First-principles data

Crystal, Space group, System, Theory, Remark, Result
Zr3Pd4As4, I-42m, -, r2SCAN, -, hole effective mass (harmonic mean over directions) 0.314 m_0
MgAg₆Al, P6̄m2, -, PBEsol, -, density of states within about 0.2 eV of the Fermi energy 0.322 states/eV per atom
NbMo4, R-3m, -, HSE06, -, calculated E_g 0.00 eV
InB₄NP₄, R3m, -, GFN1-xTB (tight binding), without LO-TO splitting, maximum zone-center phonon frequency (no LO-TO splitting) 854 1/cm
BaPd₂Cu₃, P6/mmm, -, r2SCAN, -, ab-plane electron-phonon resistivity at 300 K 11.31 uOhm cm; phonon contribution to the c-axis resistivity at 300 K 10.66 uOhm cm; λ 0.227; electron MFP at 300 K 15.18 nm
Be₃Zn₂S₃Se₂, R3m, -, PBEsol, -, hole effective mass (harmonic mean over directions) 0.390 m_0
CsZnBiF₆, P312, -1.5% biaxial (101̄0) strain at constant perpendicular cell length, r2SCANh, -, calculated direct band gap 6.048 eV
Cd₂HgZnTe₄, R3m, -, r2SCANh, -, calculated E_g 1.11 eV
Pt4Pd3Si, I4/mmm, +1.12% shear strain between [110] and [001], r2SCAN, without LO-TO splitting, maximum zone-center phonon frequency (no LO-TO splitting) 251 1/cm
Zr₆Si₂P, P6̄2m, -, HSE06, -, calculated E_g 0.00 eV
Cs₂LiAlCl₆, Fm3̄m, ε_biax = +0.75% in the (111) plane, PET-OMAD-S+D3(BJ) (machine-learned potential), -, volume 23.7 Å³ per atom
MgHg₂Zn₃S₆, P3m1, at 1 GPa, PBEsol, without LO-TO splitting, maximum zone-center phonon frequency (no LO-TO splitting) 388 1/cm
antifluorite Li₂Te, Fm3̄m, ε_biax = -1% in the (001) plane, r2SCAN, -, calculated direct band gap 3.865 eV
Ag₂Ga₂TeSe₃, C2, -, MACE-MPA-0 (machine-learned potential), -, E_f -0.42 eV atom⁻¹
BaAuPb₃, I4mm, using the BaAuIn₃ cell parameters, r2SCAN, -, density of states within about 0.2 eV of the Fermi energy 0.393 states/eV per atom
Y3CuAl3Sn2, P-62m, -, HSE06, -, wavenumber of the lowest-lying optical phonon at the Brillouin zone centre (negative if imaginary) 90.68 1/cm